Calculated properties

Task: estimate the DFT (PBEsol) result for HfO2:Sn (Pca2₁, Sn on 6.25% of cation sites) ((111) film at +2% biaxial strain, one quasi-random Hf30Sn2O64 cell, uniform polarization reversal with the polar and spacer layers swapping roles) (remark: not checked against measurements).
Answer: activation barrier for ferroelectric switching 45.1 meV per formula unit, total energy change on polarization reversal with the dopant configuration frozen 0.0 meV per formula unit and ½ΔP on switching, c-axis component 45.8 μC/cm²

Q: What does r2SCAN meta-GGA give for (Ca, Hf)-codoped w-GaN with Ca on 8.33% and Hf on 8.33% of cation sites ((0001) film at 0% biaxial strain, one quasi-random Ga40Ca4Hf4N48 cell, lowest unconstrained path found for polarization reversal in 48 formula units) (remark: not checked against measurements)?
A: The activation barrier for ferroelectric switching is 89.6 meV per formula unit.

Task: estimate the HSE06 on r²SCAN+rVV10 geometries result for (Ca, Hf)-codoped w-AlN with Ca on 8.33% and Hf on 8.33% of cation sites ((0001) film at -2% biaxial strain, one quasi-random Al40Ca4Hf4N48 cell, uniform polarization reversal through the layered hexagonal structure) (remark: not checked against measurements).
Answer: activation barrier for ferroelectric switching 509.2 meV per formula unit

Q: What does HSE06 on r²SCAN+rVV10 geometries give for (Li, Sc)-codoped w-ZnO with Li on 8.33% and Sc on 8.33% of cation sites (stress-free, one quasi-random Zn40Li4Sc4O48 cell, uniform polarization reversal through the layered hexagonal structure) (remark: not checked against measurements)?
A: The activation barrier for ferroelectric switching is 67.6 meV per formula unit.

Task: estimate the DFT-LDA result for polar orthorhombic (Pca21) Hf0.5Zr0.5O2 with Mg on 6.25% of the cation sites and compensating vacancies on 3.12% of the O sites ((001) film at -2% biaxial strain, one quasi-random Hf15Zr15Mg2O62 cell, uniform polarization reversal through the tetragonal structure) (remark: not checked against measurements).
Answer: activation barrier for ferroelectric switching 23.2 meV per formula unit, total energy change on polarization reversal with the dopant configuration frozen 11.7 meV per formula unit and ½ΔP on switching, c-axis component 48.8 μC/cm²

Task: estimate the r2SCAN meta-GGA result for Mg-doped polar orthorhombic (Pca2_1) Hf0.5Zr0.5O2 with Mg on 3.12% of cation sites, compensating vacancies on 1.56% and uncompensated vacancies on 1.56% of the O sites (stress-free, one quasi-random Zr16Hf15MgO62 cell, uniform polarization reversal with the polar and spacer layers swapping roles) (remark: not checked against measurements).
Answer: activation barrier for ferroelectric switching 53.0 meV per formula unit, total energy change on polarization reversal with the dopant configuration frozen 21.4 meV per formula unit and ½ΔP on switching, c-axis component 47.5 μC/cm²

Task: estimate the DFT (PBEsol) result for Pca2₁ ZrO2 with Ca on 6.25% and Mo on 6.25% of the cation sites (stress-free, one quasi-random Zr28Ca2Mo2O64 cell, uniform polarization reversal with oxygen crossing the cation planes, through Pbcm) (remark: not checked against measurements).
Answer: activation barrier for ferroelectric switching 117.7 meV per formula unit, total energy change on polarization reversal with the dopant configuration frozen 1.8 meV per formula unit and ½ΔP on switching, c-axis component 67.4 μC/cm²

Q: What does r2SCAN meta-GGA give for (Ga, Y)-codoped w-AlN with Ga on 8.33% and Y on 8.33% of cation sites (stress-free, one quasi-random Al40Ga4Y4N48 cell, uniform polarization reversal through the layered hexagonal structure) (remark: not checked against measurements)?
A: The activation barrier for ferroelectric switching is 256.2 meV per formula unit and the total energy change on polarization reversal with the dopant configuration frozen is 2.5 meV per formula unit.

Task: estimate the r2SCAN meta-GGA result for polar orthorhombic (Pca21) Hf0.5Zr0.5O2 with Sc on 12.5% of the cation sites and compensating vacancies on 3.12% of the O sites ((111) film at -2% biaxial strain, one quasi-random Hf14Zr14Sc4O62 cell, uniform polarization reversal through the tetragonal structure) (remark: not checked against measurements; the polar phase is strongly distorted).
Answer: activation barrier for ferroelectric switching 19.0 meV per formula unit, total energy change on polarization reversal with the dopant configuration frozen 10.8 meV per formula unit and ½ΔP on switching, c-axis component 40.4 μC/cm²

Q: What does r²SCAN+rVV10 give for polar orthorhombic HfO2 (Pca2₁) with C on 1.56% of anion sites, charge-compensated by vacancies on 1.56% of O sites (stress-free, Hf32CO62 cell, uniform polarization reversal through the tetragonal structure) (remark: not checked against measurements)?
A: The activation barrier for ferroelectric switching is 50.2 meV per formula unit, the total energy change on polarization reversal with the dopant configuration frozen is 0.0 meV per formula unit and the ½ΔP on switching, c-axis component is 47.9 μC/cm².

Task: estimate the r2SCAN meta-GGA result for the polar o-phase of ZrO2 (Pca2₁) ((011) film at -2% biaxial strain, uniform polarization reversal through the tetragonal structure) (remark: not checked against measurements).
Answer: activation barrier for ferroelectric switching 35.3 meV per formula unit and ½ΔP on switching, c-axis component 56.3 μC/cm²

Task: estimate the r2SCAN meta-GGA result for wurtzite AlN with Mg on 16.7% of the cation sites and Zr on 16.7% of the cation sites ((0001) film at 0% biaxial strain, one quasi-random Al32Mg8Zr8N48 cell, lowest unconstrained path found for polarization reversal in 48 formula units) (remark: not checked against measurements).
Answer: activation barrier for ferroelectric switching 58.7 meV per formula unit